When W2MoS4Te2 (#8) is calculated with mTASK (remark: doubtful), the electron effective mass m* is 0.71 m_0.
When Pb3MgSe4 (#166) (+1.5% uniaxial strain parallel to [1-100]) is calculated with TASK, the electron effective mass m* is 0.27 m_0.
When Na2Li2HfS2O2 (#12) is calculated with r2SCAN meta-GGA (remark: doubtful), the electron effective mass m* is 1.01 m_0.
When C6H7N3O3 (#14) (biaxial ε∥ = +1.6%, (001) plane) is calculated with optB88-vdW (remark: doubtful), the electron effective mass m* is 5.78 m_0.
We ran PBEsol+D3 on ordered Mg0.5Hg0.5Te (#31) (-1.5% uniaxial strain parallel to [010]) and found that its electron effective mass m* is 0.08 m_0.
We ran DFT (PBEsol) on LuAgMo2O8 (P-3m1) (remark: doubtful) and found that its electron effective mass m* is 2.09 m_0.
We ran HSEsol on BeZn3S4 (P-43m) and found that its electron effective mass m* is 0.26 m_0.
When Ca2PdH4 (#139) is calculated with DFT-LDA, the electron effective mass m* is 0.20 m_0.